* Pb3GeSn2 (space group Imm2): r2SCAN longest Sn–neighbour distance in the first coordination sphere 2.931 Å
* Sn3GeSi2N8 (space group Pm), -2.25% equibiaxial strain in (001): PBE longest Sn–neighbour distance in the first coordination sphere 2.100 Å, strain along the (001) plane normal 1.694 %
* Hf2SnGeO8 (space group Cmmm), -0.5% biaxial strain in the (001) plane: PBEsol longest Sn–neighbour distance in the first coordination sphere 2.099 Å, strain along the (001) plane normal 0.329 %
* Sn2GeSi (space group C2/m), +1.5% equibiaxial strain in (100): PBE longest Sn–neighbour distance in the first coordination sphere 2.885 Å, strain along the (100) plane normal -0.617 %
* SnGeSb4Te8 (space group Cm), uniaxial strain ∥ [001]: -1%: PBE longest Sn–neighbour distance in the first coordination sphere 3.530 Å, avg. transverse strain εT 0.123 %
* Ag11CuSn4 (space group Amm2), +0.8% equibiaxial strain in (001): PBE longest Sn–neighbour distance in the first coordination sphere 3.119 Å, strain along the (001) plane normal -1.125 %
* SnSiO4 (space group C2), uniaxial strain ∥ [010]: +0.5%: PBE longest Sn–neighbour distance in the first coordination sphere 1.979 Å, avg. transverse strain εT -0.081 %
* VSn2 (space group Fddd), uniaxial strain ∥ [010]: -0.8%: PBEsol longest Sn–neighbour distance in the first coordination sphere 3.501 Å, avg. transverse strain εT 0.221 %
* SnGeSi2O8 (space group Pm), uniaxial strain ∥ [001]: +2.4%: r2SCAN longest Sn–neighbour distance in the first coordination sphere 2.103 Å, avg. transverse strain εT -0.793 %
* SnGeSiN4 (space group Pm), +3% equibiaxial strain in (100): PBE longest Sn–neighbour distance in the first coordination sphere 2.129 Å, strain along the (100) plane normal -2.729 %
* Sn2GeSiO8 (space group Cmmm), +3% equibiaxial strain in (001): PBE longest Sn–neighbour distance in the first coordination sphere 2.190 Å, strain along the (001) plane normal -1.767 %
* PbSnS2 (space group Cm), -4.5% equibiaxial strain in (010): PBEsol longest Sn–neighbour distance in the first coordination sphere 2.887 Å, strain along the (010) plane normal 3.826 %
* Co3Cu3Sn2 (space group Amm2), -3% equibiaxial strain in (001): PBEsol longest Sn–neighbour distance in the first coordination sphere 2.749 Å, strain along the (001) plane normal 3.522 %
* SnGe5 (space group C2/m), +1% equibiaxial strain in (001): PBE longest Sn–neighbour distance in the first coordination sphere 2.692 Å, strain along the (001) plane normal -0.630 %
* Sn2S3Se (space group Imm2), +1.5% equibiaxial strain in (001): r2SCAN longest Sn–neighbour distance in the first coordination sphere 2.719 Å, strain along the (001) plane normal -1.356 %
* SnZrTi2O8 (space group Pmm2), 3 GPa: PBEsol longest Sn–neighbour distance in the first coordination sphere 2.007 Å, volumetric strain -1.717 %
* Sn3Ge (space group C2/m), uniaxial strain ∥ [100]: -1.5%: PBEsol longest Sn–neighbour distance in the first coordination sphere 3.121 Å, avg. transverse strain εT 0.505 %
* HfSnSSe3, sheet, +3% biaxial strain in its plane: PBEsol (remark: doubtful) longest Sn–neighbour distance in the first coordination sphere 3.219 Å
* Ca2AgSn (space group Amm2), +1.2% equibiaxial strain in (100): PBEsol longest Sn–neighbour distance in the first coordination sphere 3.301 Å, strain along the (100) plane normal -0.684 %
* Ag5NiSn2 (space group Pmm2): LDA longest Sn–neighbour distance in the first coordination sphere 3.012 Å
* SnGeSi4 (space group Imm2), -0.75% equibiaxial strain in (001): PBEsol longest Sn–neighbour distance in the first coordination sphere 2.544 Å, strain along the (001) plane normal 0.616 %
* Ag3Cu3Sn2 (space group Pm), uniaxial strain ∥ [001]: +2%: r2SCAN longest Sn–neighbour distance in the first coordination sphere 3.175 Å, avg. transverse strain εT -0.767 %
* SnSi3CGe3 (space group Cm), +0.75% uniaxial strain along [010]: PBE longest Sn–neighbour distance in the first coordination sphere 2.262 Å, avg. transverse strain εT -0.147 %
* BaSnO3 (space group Imma), +1.6% uniaxial strain along [001]: PBEsol longest Sn–neighbour distance in the first coordination sphere 2.081 Å
* GeSnO3 (space group Amm2), 2.5 GPa: PBE longest Sn–neighbour distance in the first coordination sphere 2.170 Å, volumetric strain -2.078 %
* GeSnO4 (space group P21/c), +1.6% biaxial strain in the (001) plane: PBE longest Sn–neighbour distance in the first coordination sphere 2.103 Å, strain along the (001) plane normal -1.062 %
* CuSnZn2O4 (space group C2/m), +0.75% equibiaxial strain in (001): PBE longest Sn–neighbour distance in the first coordination sphere 2.141 Å, strain along the (001) plane normal -0.549 %
* SnGe2Se3 (space group C2/m), +1.5% equibiaxial strain in (010): PBE longest Sn–neighbour distance in the first coordination sphere 3.154 Å, strain along the (010) plane normal -0.750 %
* Sn2Ge3S2Te3 (space group Cm), uniaxial strain ∥ [010]: -2.4%: r2SCAN longest Sn–neighbour distance in the first coordination sphere 3.371 Å, avg. transverse strain εT 1.010 %
* CdSbSnI (space group Pmmn), 2 GPa: PBE+D3(BJ) longest Sn–neighbour distance in the first coordination sphere 3.402 Å, volumetric strain -5.221 %
* monoclinic K2SnCl6, +2.4% equibiaxial strain in (010): r2SCAN longest Sn–neighbour distance in the first coordination sphere 2.455 Å
* SnGe (space group Pmma), uniaxial strain ∥ [100]: +0.8%: PBEsol longest Sn–neighbour distance in the first coordination sphere 2.782 Å, avg. transverse strain εT -0.205 %